{"compound": "diamond cubic silicon", "space_group": "Fd-3m, no. 227", "system": "N_Si-Sn_Si pair, charge 0, spin 1/2, about C3v symmetry, nucleus: Si with 4 Si at 2.34 to 2.36 Å, 3.94 Å from the atom with the most spin, mean of 3 alike", "method": "HSE06", "remark": "the isotropic part lacks core polarization", "weakest principal silicon-29 hyperfine coupling [MHz]": -17.7, "²⁹Si principal hyperfine coupling constant (intermediate in magnitude) [MHz]": -19.0, "²⁹Si A-tensor eigenvalue of greatest magnitude [MHz]": -25.4}